| Compound | Space group | Case | Method | Result |
|---|---|---|---|---|
| TiPN₃ | #38 | 600 K | r2SCAN | v_median of heat carriers along the axis of smallest κ 3.9 km/s; median relaxation time τ of the heat carriers in the most thermally resistive direction 1.5 ps |
| LaMg₂NbN₄ | #31 | 300 K | r2SCAN | v_median of heat carriers along the axis of smallest κ 2.2 km/s; median relaxation time τ of the heat carriers in the most thermally resistive direction 32 ps |
| Sr₂Cu₂ZrS₅ | #12 | 300 K | r2SCAN | v_median of heat carriers along the axis of smallest κ 1.5 km/s; median relaxation time τ of the heat carriers in the most thermally resistive direction 8.5 ps |
| hexagonal LiCdBO₃ | - | 300 K | r2SCAN | v_median of heat carriers along the axis of smallest κ 2.2 km/s; median relaxation time τ of the heat carriers in the most thermally resistive direction 24 ps |
| K2YbMgBi2 | P-4m2 | at 300 K | r²SCAN+rVV10 | v_median of heat carriers along the axis of smallest κ 1.0 km/s; median relaxation time τ of the heat carriers in the most thermally resistive direction 38 ps |
| SrPdIrO₆ | #163 | 600 K | r2SCAN | median vg (heat carriers, highest-κ direction) 1.9 km/s; τ_median of heat carriers along the axis of largest κ 4.9 ps |
| MgAsS₃ | #12 | 300 K | r²SCAN+rVV10 | median vg (heat carriers, highest-κ direction) 2.6 km/s; τ_median of heat carriers along the axis of largest κ 16 ps |
| KV3O8 | P21/m | at 300 K | r2SCAN | median vg (heat carriers, highest-κ direction) 2.5 km/s; τ_median of heat carriers along the axis of largest κ 5.4 ps |
| BaTb2S4 | Pnma | at 600 K | r²SCAN+rVV10 | v_median of heat carriers along the axis of smallest κ 1.6 km/s; median relaxation time τ of the heat carriers in the most thermally resistive direction 11 ps |
| LaAs₂P₃ | #11 | 300 K | r2SCAN | median vg (heat carriers, highest-κ direction) 2.1 km/s; τ_median of heat carriers along the axis of largest κ 10 ps |
| petedunnite (CaZnSi₂O₆) | - | 300 K | r2SCAN | median vg (heat carriers, highest-κ direction) 2.8 km/s; τ_median of heat carriers along the axis of largest κ 2.2 ps |
| CuZnP₂O₇ | #2 | 300 K | r2SCAN | median vg (heat carriers, highest-κ direction) 2.2 km/s; τ_median of heat carriers along the axis of largest κ 7.6 ps |
| BaGa₂Te₂S₂ | #66 | 300 K | r²SCAN+rVV10 | median vg (heat carriers, highest-κ direction) 1.5 km/s; τ_median of heat carriers along the axis of largest κ 7.4 ps |
| HfSeS | #156 | 300 K | r²SCAN+rVV10 | v_median of heat carriers along the axis of smallest κ 1.3 km/s; median relaxation time τ of the heat carriers in the most thermally resistive direction 90 ps |
| CaMnSbO6 | P-31c | at 300 K | r²SCAN+U | v_median of heat carriers along the axis of smallest κ 1.9 km/s; median relaxation time τ of the heat carriers in the most thermally resistive direction 11 ps |
| BaCo₄Sb₂O₁₂ | #87 | 300 K | r²SCAN+U | v_median of heat carriers along the axis of smallest κ 2.4 km/s; median relaxation time τ of the heat carriers in the most thermally resistive direction 21 ps |